Simulation summary

[HSE06] alpha-PbO2-type GeO2, vanadium on the germanium site, substituted fraction x = 1/8: computed gap between filled and empty levels = 2.823 eV, net spin moment of the cell = 1 μB, largest spin moment on one atom = 0.852 μB